Computed values

Q: What does optB88-vdW on rev-vdW-DF2 geometries give for an ordered monolayer of the phosphonic acid C11H25O3P (R-PO(OH)2 → RPO3H* + H*, R = undecyl, H* on a surface anion) on bare GaN(10-10) (3.04 molecules per nm², 1 per cell) (remark: not checked against measurements; protons moved, so the layer isn't quite the equation's product)?
A: The ΔE<sub>rxn</sub> per molecule (vs uncoated surface + gas, negative if favourable) is -6.45 eV.

Task: estimate the optB88-vdW on rev-vdW-DF2 geometries result for an ordered monolayer of the amine C8H19N (R-NH2 → RNH2*, R = octyl) on unmodified rhodium (111) (5.36 molecules per nm², 1 per cell) (remark: not checked against measurements).
Answer: ΔE<sub>rxn</sub> per molecule (vs uncoated surface + gas, negative if favourable) -1.80 eV

Q: What does rev-vdW-DF2 give for an ordered monolayer of the sulfonic acid C6H6O3S (R-SO3H → RSO3* + H*, R = phenyl, H* on a surface anion) on pristine (1-102) face of the α polymorph of Al<sub>2</sub>O<sub>3</sub> (2.74 molecules per nm², 2 per cell) (remark: not checked against measurements)?
A: The ΔE<sub>rxn</sub> per molecule (vs uncoated surface + gas, negative if favourable) is -3.64 eV and the grafting energy per unit area from the vapour onto the ungrafted surface (negative = favourable) is -10.0 eV/nm².

Q: What does r²SCAN+rVV10 on rev-vdW-DF2 geometries give for an ordered monolayer of the amine C6H7N (R-NH2 → RNH2*, R = phenyl) on unmodified titanium (0001) (4.49 molecules per nm², 2 per cell) (remark: not checked against measurements; r2SCAN+rVV10's magnetism here may be an artefact; not every molecule is bonded to the surface; a ring has leant over, and binds through its carbons; without spin, though the layer may be magnetic)?
A: The ΔE<sub>rxn</sub> per molecule (vs uncoated surface + gas, negative if favourable) is -2.47 eV.

Q: What does rev-vdW-DF2 give for an ordered monolayer of the thiol C4H10S (R-SH → RS* + ½ H2, R = butyl) on unmodified NiAl (110) surface (3.46 molecules per nm², 2 per cell) (remark: not checked against measurements)?
A: The ΔE<sub>rxn</sub> per molecule (vs uncoated surface + gas, negative if favourable) is -1.39 eV, the grafting energy per unit area from the vapour onto the ungrafted surface (negative = favourable) is -4.8 eV/nm² and the substrate workfunction (WF) before SAM deposition is 4.89 eV.

Q: What does r²SCAN+rVV10 on rev-vdW-DF2 geometries give for an ordered monolayer of the phosphonic acid C4H11O3P (R-PO(OH)2 → RPO3H* + H*, R = butyl, H* on a surface anion) on pristine (110) surface of rutile SnO<sub>2</sub> (2.33 molecules per nm², 1 per cell) (remark: not checked against measurements; sensitive to the slab's thickness; protons moved, so the layer isn't quite the equation's product)?
A: The ΔE<sub>rxn</sub> per molecule (vs uncoated surface + gas, negative if favourable) is -4.53 eV.

Q: What does optB88-vdW on rev-vdW-DF2 geometries give for an ordered monolayer of the thiol C6H5F9S (R-SH → RS* + H*, R = 1H,1H,2H,2H-perfluorohexyl, H* on a surface anion) on pristine (110) surface of rutile TiO<sub>2</sub> (2.09 molecules per nm², 2 per cell) (remark: not checked against measurements; sensitive to the slab's thickness)?
A: The ΔE<sub>rxn</sub> per molecule (vs uncoated surface + gas, negative if favourable) is -1.68 eV.

Q: What does optB88-vdW on rev-vdW-DF2 geometries give for an ordered monolayer of the phosphonic acid C10H6F17O3P (R-PO(OH)2 → RPO3* + H2, R = 1H,1H,2H,2H-perfluorodecyl) on unmodified gold (111) (2.75 molecules per nm², 1 per cell) (remark: not checked against measurements; without the herringbone reconstruction)?
A: The ΔE<sub>rxn</sub> per molecule (vs uncoated surface + gas, negative if favourable) is -0.01 eV.

Task: estimate the r²SCAN+rVV10 on rev-vdW-DF2 geometries result for an ordered monolayer of the carboxylic acid C8H8O2 (R-COOH → RCOO* + H*, R = benzyl, H* on a surface anion) on unmodified Cu<sub>2</sub>O (111) surface (4.84 molecules per nm², 3 per cell) (remark: not checked against measurements; a non-stoichiometric surface may be more stable; not every molecule is bonded to the surface; protons moved, so the layer isn't quite the equation's product; includes a rearrangement of the surface).
Answer: ΔE<sub>rxn</sub> per molecule (vs uncoated surface + gas, negative if favourable) -1.82 eV

Task: estimate the rev-vdW-DF2 result for an ordered monolayer of the thiol C6H5F9S (R-SH → RS* + ½ H2, R = 1H,1H,2H,2H-perfluorohexyl) on bare Al(111) (2.9 molecules per nm², 1 per cell) (remark: not checked against measurements; a thicker slab binds a little more weakly).
Answer: ΔE<sub>rxn</sub> per molecule (vs uncoated surface + gas, negative if favourable) -1.59 eV and grafting energy per unit area from the vapour onto the ungrafted surface (negative = favourable) -4.6 eV/nm²

Q: What does rev-vdW-DF2 give for an ordered monolayer of the carboxylic acid C13H26O2 (R-COOH → RCOO* + ½ H2, R = dodecyl) on bare TiC(100) (5.36 molecules per nm², 1 per cell) (remark: not checked against measurements)?
A: The ΔE<sub>rxn</sub> per molecule (vs uncoated surface + gas, negative if favourable) is -1.86 eV, the grafting energy per unit area from the vapour onto the ungrafted surface (negative = favourable) is -10.0 eV/nm² and the substrate workfunction (WF) before SAM deposition is 4.66 eV.

Task: estimate the rev-vdW-DF2 result for an ordered monolayer of the phosphonic acid C12H24F3O3P (R-PO(OH)2 → RPO3H* + H*, R = 12,12,12-trifluorododecyl, H* on a surface anion) on bare wurtzite ZnO(10-10) (2.39 molecules per nm², 2 per cell) (remark: not checked against measurements; protons moved, so the layer isn't quite the equation's product).
Answer: ΔE<sub>rxn</sub> per molecule (vs uncoated surface + gas, negative if favourable) -4.09 eV and grafting energy per unit area from the vapour onto the ungrafted surface (negative = favourable) -9.8 eV/nm²

Q: What does optB88-vdW on rev-vdW-DF2 geometries give for an ordered monolayer of the silanetriol C4H12O3Si (O-H* + R-Si(OH)3 → O-Si(OH)2R* + H2O, R = butyl) on α-quartz SiO2(10-10) with 7.6 vicinal silanols per nm² (3.82 molecules per nm², 1 per cell) (remark: not checked against measurements; the silanes aren't cross-linked)?
A: The ΔE<sub>rxn</sub> per molecule (vs uncoated surface + gas, negative if favourable) is -1.09 eV.

Task: estimate the rev-vdW-DF2 result for an ordered monolayer of the sulfonic acid C6H6O3S (R-SO3H → RSO3* + ½ H2, R = phenyl) on bare Ta(110) (4.35 molecules per nm², 2 per cell) (remark: not checked against measurements).
Answer: ΔE<sub>rxn</sub> per molecule (vs uncoated surface + gas, negative if favourable) -2.88 eV, grafting energy per unit area from the vapour onto the ungrafted surface (negative = favourable) -12.5 eV/nm² and substrate workfunction (WF) before SAM deposition 5.01 eV

Task: estimate the optB88-vdW on rev-vdW-DF2 geometries result for an ordered monolayer of the sulfonic acid C12H26O3S (R-SO3H → RSO3* + H*, R = dodecyl, H* on a surface anion) on clean (001) surface of monoclinic ZrO<sub>2</sub> (3.73 molecules per nm², 1 per cell) (remark: not checked against measurements; the surface may rebuild to a lower form).
Answer: ΔE<sub>rxn</sub> per molecule (vs uncoated surface + gas, negative if favourable) -4.21 eV

Q: What does r²SCAN+rVV10 on rev-vdW-DF2 geometries give for an ordered monolayer of the carboxylic acid C12H25NO2 (R-COOH → RCOO* + ½ H2, R = 11-aminoundecyl) on bare RuAl(110) (3.99 molecules per nm², 1 per cell) (remark: not checked against measurements; r2SCAN+rVV10's magnetism here may be an artefact)?
A: The ΔE<sub>rxn</sub> per molecule (vs uncoated surface + gas, negative if favourable) is -2.35 eV and the substrate workfunction (WF) before SAM deposition is 4.80 eV.

Q: What does r²SCAN+rVV10 on rev-vdW-DF2 geometries give for an ordered monolayer of the carboxylic acid C13H23F3O2 (R-COOH → RCOO* + ½ H2, R = 12,12,12-trifluorododecyl) on unmodified tungsten (110) (3.54 molecules per nm², 1 per cell) (remark: not checked against measurements; a carboxylate has bent over, and binds through its carbon too)?
A: The ΔE<sub>rxn</sub> per molecule (vs uncoated surface + gas, negative if favourable) is -3.44 eV.

Q: What does BEEF-vdW on rev-vdW-DF2 geometries give for an ordered monolayer of the thiol C8H18S (R-SH → RS* + H*, R = octyl, H* on a surface anion) on bare rutile GeO2(110) (2.8 molecules per nm², 1 per cell) (remark: not checked against measurements; sensitive to the slab's thickness)?
A: The ΔE<sub>rxn</sub> per molecule (vs uncoated surface + gas, negative if favourable) is -1.61 eV.

Task: estimate the optB88-vdW on rev-vdW-DF2 geometries result for an ordered monolayer of the thiol C6H6S (R-SH → RS* + H*, R = phenyl, H* on a surface anion) on unmodified AlN (10-10) surface (2.59 molecules per nm², 2 per cell) (remark: not checked against measurements).
Answer: ΔE<sub>rxn</sub> per molecule (vs uncoated surface + gas, negative if favourable) -3.64 eV

Task: estimate the optB88-vdW on rev-vdW-DF2 geometries result for an ordered monolayer of the carboxylic acid C13H26O2 (R-COOH → RCOO* + ½ H2, R = dodecyl) on unmodified rhenium (0001) (4.36 molecules per nm², 2 per cell) (remark: not checked against measurements).
Answer: ΔE<sub>rxn</sub> per molecule (vs uncoated surface + gas, negative if favourable) -2.85 eV

Task: estimate the BEEF-vdW on rev-vdW-DF2 geometries result for an ordered monolayer of the phosphonic acid C2H7O3P (R-PO(OH)2 → RPO3H* + ½ H2, R = ethyl) on unmodified silver (111) (3.97 molecules per nm², 2 per cell) (remark: not checked against measurements).
Answer: ΔE<sub>rxn</sub> per molecule (vs uncoated surface + gas, negative if favourable) -0.87 eV and substrate workfunction (WF) before SAM deposition 4.67 eV

Q: What does BEEF-vdW on rev-vdW-DF2 geometries give for an ordered monolayer of the carboxylic acid C5H10O2 (R-COOH → RCOO* + H*, R = butyl, H* on a surface anion) on unmodified MgO (100) surface (4.55 molecules per nm², 2 per cell) (remark: not checked against measurements)?
A: The ΔE<sub>rxn</sub> per molecule (vs uncoated surface + gas, negative if favourable) is -1.48 eV.

Task: estimate the optB88-vdW on rev-vdW-DF2 geometries result for an ordered monolayer of the alkene C8H3F5 (Si-H* + R-CH=CH2 → Si-CH2CH2R*, R = pentafluorophenyl) on H-passivated Si(111) surface with one H per top-layer Si (3.13 molecules per nm², 2 per cell) (remark: not checked against measurements).
Answer: ΔE<sub>rxn</sub> per molecule (vs uncoated surface + gas, negative if favourable) -1.86 eV

Q: What does r²SCAN+rVV10 on rev-vdW-DF2 geometries give for an ordered monolayer of the carboxylic acid C7H6O2 (R-COOH → RCOO* + ½ H2, R = phenyl) on unmodified copper (110) (3.72 molecules per nm², 1 per cell) (remark: not checked against measurements; a thicker slab binds a little more weakly)?
A: The ΔE<sub>rxn</sub> per molecule (vs uncoated surface + gas, negative if favourable) is -1.75 eV.